the reaction Ru(Me-amd)2(CO)2* → Ru(CH3NC(CH3)NCH2)(Me-amd)(CO)2* + H* on Ru(10-15) precovered with 5.9 Si per nm², 1.69 nm² cell, Me-amd: N,N'-dimethylacetamidinate
functional: harmonic transition-state theory on rev-vdW-DF2
remark: this method missed its lab check on clean surfaces' barriers; may be too fast, as any rise to the separated fragments isn't counted
log10 of the reaction probability per collision from the gas (300 °C): 0.0

the reaction N2O* → N2* + O* on Mo(110) precovered with 2.3 acac per nm², 1.75 nm² cell, acac: acetylacetonate
functional: harmonic transition-state theory on optB88-vdW//rev-vdW-DF2
remark: the same calculation in rev-vdW-DF2 missed its lab check on clean surfaces' barriers; the layer has a lower arrangement that the search missed; the layer rearranges into a higher form than its reference, and a lower one may exist
log10 of the reaction probability per collision from the gas (300 °C, if the layer doesn't block it): 0.0

step NH$_{3}$* → NH$_{2}$* + H* on hfac-precovered Rh(111) (1.3 hfac/nm²), 1.57 nm² cell, hfac: hexafluoroacetylacetonate
functional: harmonic transition-state theory on optB88-vdW//rev-vdW-DF2
remark: the same calculation in rev-vdW-DF2 missed its lab check on clean surfaces' barriers; any barrier to entering the layer is left out
log10 of the reaction probability per collision from the gas (300 °C, if the layer doesn't block it): -3.9

HCOOH(ads) → HCOO(ads) + H(ads) on Ir(211) at a CH$_{2}$CHCH$_{2}$ precoverage of 1.8 nm⁻², surface cell area 1.09 nm²
functional: harmonic transition-state theory on optB88-vdW//rev-vdW-DF2
remark: the same calculation in rev-vdW-DF2 missed its lab check on clean surfaces' barriers; the barrier may be too low, as DFT didn't follow the whole path; any barrier to entering the layer is left out
log10 of the reaction probability per collision from the gas (300 °C, if the layer doesn't block it): 0.0